When the (0 1 0) facet of CaNb2O6 (calcium metaniobate) (space group C2/m) (3.8-Å-thick slab) is calculated with SG4, the conduction band minimum below the vacuum level is 3.6 eV. We ran r²SCAN on the (11-20) ordered MgSe0.5Te0.5 surface (space group P3m1) (8.8-Å-thick slab) and found that its surface energy per unit area is 0.4 J m-2. When Sn on the Al site (site 1 of 4) in NiCu5Al4 (space group P3m1) (Sn doping level: 25%) is calculated with LDA, the average DOS within approximately ±0.4 eV of the Fermi level is 0.529 states/eV per atom. We ran PBEsol on S on the P site in NaCl-type plutonium monophosphide (1-in-16 replacement) and found that its average DOS within approximately ±0.4 eV of the Fermi level is 2.855 states/eV per atom, its spin polarization near the Fermi level is 93.54 %, its M_tot per cell is 79.13 Bohr magnetons and its largest local magnetic moment (spin contribution) is 4.555 Bohr magnetons.